DFT results

At the r2SCAN+U shifted to the HSE06 gap level, Cr2MoO6 (space group P42/mnm) shows a refractive index at long wavelengths of 2.64, an electronic permittivity of 6.97, a refractive index at 589 nm of 2.96, a birefringence at long wavelengths of 0.122, a birefringence at 589 nm of 0.105 and an onset of direct absorption at 1 per μm of 2.35 eV.
At the r2SCAN shifted to the HSE06 gap level, Nd2(CN2)S2 (space group C2/m) shows a refractive index at long wavelengths of 2.29, an electronic permittivity of 5.23, a refractive index at 589 nm of 2.38, a birefringence at long wavelengths of 0.351, a birefringence at 589 nm of 0.395 and a Abbe number of 18.
According to r2SCAN+rVV10 shifted to the HSE06 gap, Cs2Cd3Cl8 (space group C2/m) has a refractive index at long wavelengths of 1.69, an electronic permittivity of 2.85, a refractive index at 589 nm of 1.71, a birefringence at long wavelengths of 0.006, a birefringence at 589 nm of 0.007 and a Abbe number of 40.
At the r2SCAN+rVV10 shifted to the HSE06 gap level, Cs3AuF2 (space group Pmc21) shows a refractive index at long wavelengths of 1.89, an electronic permittivity of 3.57, a refractive index at 589 nm of 2.00, a birefringence at long wavelengths of 0.089, a birefringence at 589 nm of 0.174 and a Abbe number of 8.2.
According to r2SCAN+rVV10 shifted to the HSE06 gap, KAu3S2 (space group P-3m1) has a refractive index at long wavelengths of 2.59, an electronic permittivity of 6.73, a refractive index at 589 nm of 2.92, a birefringence at long wavelengths of 0.278, a birefringence at 589 nm of 0.493 and an onset of direct absorption at 1 per μm of 2.60 eV.
According to r2SCAN shifted to the HSE06 gap, RbKTeF6 (space group P3) has a refractive index at long wavelengths of 1.57, an electronic permittivity of 2.45, a refractive index at 589 nm of 1.58, a birefringence at long wavelengths of 0.072, a birefringence at 589 nm of 0.078 and a Abbe number of 44.
According to r2SCAN shifted to the HSE06 gap, Cs2(PF6)F2 (space group C2/m) has a refractive index at long wavelengths of 1.39, an electronic permittivity of 1.92, a refractive index at 589 nm of 1.40, a birefringence at long wavelengths of 0.120, a birefringence at 589 nm of 0.141 and a Abbe number of 43.
At the r2SCAN shifted to the HSE06 gap level, Na2UTiO6 (space group R3) shows a refractive index at long wavelengths of 2.00, an electronic permittivity of 3.99, a refractive index at 589 nm of 2.05, a birefringence at long wavelengths of 0.205, a birefringence at 589 nm of 0.233 and a Abbe number of 24.
At the r2SCAN shifted to the HSE06 gap level, IrTaO4 (space group I41md) shows a refractive index at long wavelengths of 2.60, an electronic permittivity of 6.74, a refractive index at 589 nm of 2.80, a birefringence at long wavelengths of 0.049, a birefringence at 589 nm of 0.007 and an onset of direct absorption at 1 per μm of 2.60 eV.
According to r2SCAN+rVV10 shifted to the HSE06 gap, LiLaCl4 (space group I41/a) has a refractive index at long wavelengths of 1.77, an electronic permittivity of 3.13, a refractive index at 589 nm of 1.79, a birefringence at long wavelengths of 0.020, a birefringence at 589 nm of 0.022 and a Abbe number of 46.
According to r2SCAN+rVV10 shifted to the HSE06 gap, Tl2CeCu2Se4 (space group C2/m) has a refractive index at long wavelengths of 3.09, an electronic permittivity of 9.57, a refractive index at 589 nm of 3.77, a birefringence at long wavelengths of 0.300, a birefringence at 589 nm of 0.523 and an onset of direct absorption at 1 per μm of 1.43 eV.
At the r2SCAN shifted to the HSE06 gap level, GaSnTaO6 (space group P-31c) shows a refractive index at long wavelengths of 2.07, an electronic permittivity of 4.27, a refractive index at 589 nm of 2.11, a birefringence at long wavelengths of 0.077, a birefringence at 589 nm of 0.079 and a Abbe number of 33.
According to r2SCAN+rVV10 shifted to the HSE06 gap, Rb2LiNbS4 (space group P-1) has a refractive index at long wavelengths of 2.12, an electronic permittivity of 4.49, a refractive index at 589 nm of 2.25, a birefringence at long wavelengths of 0.047, a birefringence at 589 nm of 0.053 and a Abbe number of 10.
According to r2SCAN shifted to the HSE06 gap, half-Heusler LiAlSn has a refractive index at long wavelengths of 4.31, an electronic permittivity of 18.5, a refractive index at 589 nm of 5.46, an onset of direct absorption at 1 per μm of 1.73 eV, a theoretical onset above band gap of 1.27 eV and an onset of direct absorption at 10 per μm of 1.74 eV.
According to r2SCAN+U shifted to the HSE06 gap, AcFeTeO6 (space group P-31c) has a refractive index at long wavelengths of 1.91, an electronic permittivity of 3.67, a refractive index at 589 nm of 1.95, a birefringence at long wavelengths of 0.047, a birefringence at 589 nm of 0.055 and a Abbe number of 31.
At the r2SCAN shifted to the HSE06 gap level, GdLu3S6 (space group P21/m) shows a refractive index at long wavelengths of 2.54, an electronic permittivity of 6.45, a refractive index at 589 nm of 2.72, a birefringence at long wavelengths of 0.025, a birefringence at 589 nm of 0.037 and an onset of direct absorption at 1 per μm of 2.51 eV.
According to r2SCAN+rVV10 shifted to the HSE06 gap, HgUBr3 (space group R-3) has a refractive index at long wavelengths of 2.01, an electronic permittivity of 4.04, a refractive index at 589 nm of 2.13, a birefringence at long wavelengths of 0.067, a birefringence at 589 nm of 0.076 and an onset of direct absorption at 1 per μm of 2.56 eV.
At the r2SCAN shifted to the HSE06 gap+SOC level, Na3NpO4(OH)2 (space group Fdd2) shows a refractive index at long wavelengths of 1.76, an electronic permittivity of 3.08, a refractive index at 589 nm of 1.80, a birefringence at long wavelengths of 0.110, a birefringence at 589 nm of 0.118 and a Abbe number of 24.
According to r2SCAN shifted to the HSE06 gap, NaDyO2 (space group I41/amd) has a refractive index at long wavelengths of 1.83, an electronic permittivity of 3.35, a refractive index at 589 nm of 1.86, a birefringence at long wavelengths of 0.032, a birefringence at 589 nm of 0.033 and a Abbe number of 41.
According to r2SCAN shifted to the HSE06 gap, Li4Ca3Mn2N6 (space group C2/m) has a refractive index at long wavelengths of 2.97, an electronic permittivity of 8.80, a refractive index at 589 nm of 2.69, a birefringence at long wavelengths of 0.945, a birefringence at 589 nm of 0.915 and an onset of direct absorption at 1 per μm of 1.31 eV.
According to r2SCAN+rVV10 shifted to the HSE06 gap, USb2S6 (space group C2/m) has a refractive index at long wavelengths of 3.25, an electronic permittivity of 10.5, a refractive index at 589 nm of 3.44, a birefringence at long wavelengths of 0.691, a birefringence at 589 nm of 1.526 and an onset of direct absorption at 1 per μm of 1.42 eV.
At the r2SCAN+U shifted to the HSE06 gap level, LaFe2PaO8 (space group I-4m2) shows a refractive index at long wavelengths of 2.29, an electronic permittivity of 5.23, a refractive index at 589 nm of 2.65, a birefringence at long wavelengths of 0.222, a birefringence at 589 nm of 0.389 and an onset of direct absorption at 1 per μm of 2.15 eV.
At the r2SCAN+U shifted to the HSE06 gap level, RaV2(P2O7)2 (space group P-1) shows a refractive index at long wavelengths of 1.66, an electronic permittivity of 2.74, a refractive index at 589 nm of 1.67, a birefringence at long wavelengths of 0.039, a birefringence at 589 nm of 0.046 and a Abbe number of 43.
At the r2SCAN+rVV10 shifted to the HSE06 gap level, RbPbInCl6 (space group P-31c) shows a refractive index at long wavelengths of 1.76, an electronic permittivity of 3.10, a refractive index at 589 nm of 1.80, a birefringence at long wavelengths of 0.045, a birefringence at 589 nm of 0.050 and a Abbe number of 29.
According to r2SCAN+rVV10 shifted to the HSE06 gap, ordered ZrI0.5Cl2.5 (space group Amm2) has a refractive index at long wavelengths of 2.90, an electronic permittivity of 8.39, a birefringence at long wavelengths of 2.274, a birefringence at 589 nm of 1.395, an onset of direct absorption at 1 per μm of 1.19 eV and a theoretical onset above band gap of 0.23 eV.
According to r2SCAN+rVV10 shifted to the HSE06 gap, C17H17ClIN3O (space group Cc) has a refractive index at long wavelengths of 1.75, an electronic permittivity of 3.07, a refractive index at 589 nm of 1.79, a birefringence at long wavelengths of 0.143, a birefringence at 589 nm of 0.157 and a Abbe number of 23.
According to r2SCAN+rVV10 shifted to the HSE06 gap, CsCeS2 (space group P63/mmc) has a refractive index at long wavelengths of 2.02, an electronic permittivity of 4.07, a refractive index at 589 nm of 2.08, a birefringence at long wavelengths of 0.070, a birefringence at 589 nm of 0.085 and a Abbe number of 20.
According to r2SCAN+rVV10 shifted to the HSE06 gap, Ca4As2Te (space group Fd-3m) has a refractive index at long wavelengths of 2.33, an electronic permittivity of 5.44, a refractive index at 589 nm of 2.58, an onset of direct absorption at 1 per μm of 2.81 eV, a theoretical onset above band gap of 0.74 eV and an onset of direct absorption at 10 per μm of 3.05 eV.
At the r2SCAN shifted to the HSE06 gap level, Na3Cm2(BO3)3 (space group Amm2) shows a refractive index at long wavelengths of 1.76, an electronic permittivity of 3.09, a refractive index at 589 nm of 1.78, a birefringence at long wavelengths of 0.013, a birefringence at 589 nm of 0.013 and a Abbe number of 52.
At the r2SCAN shifted to the HSE06 gap level, Rb2BaNp2O7 (space group I4/mmm) shows a refractive index at long wavelengths of 1.96, an electronic permittivity of 3.83, a refractive index at 589 nm of 2.02, a birefringence at long wavelengths of 0.039, a birefringence at 589 nm of 0.033 and an onset of direct absorption at 1 per μm of 3.00 eV.
At the r2SCAN shifted to the HSE06 gap level, Ag2CuAlO4 (space group P2/m) shows a refractive index at long wavelengths of 2.77, an electronic permittivity of 7.69, a refractive index at 589 nm of 3.86, a birefringence at long wavelengths of 0.322, a birefringence at 589 nm of 1.094 and an onset of direct absorption at 1 per μm of 1.98 eV.
At the r2SCAN+U shifted to the HSE06 gap level, Na3Fe2O6 (space group C2) shows a refractive index at long wavelengths of 2.42, an electronic permittivity of 5.87, a refractive index at 589 nm of 2.78, a birefringence at long wavelengths of 0.507, a birefringence at 589 nm of 1.042 and an onset of direct absorption at 1 per μm of 1.88 eV.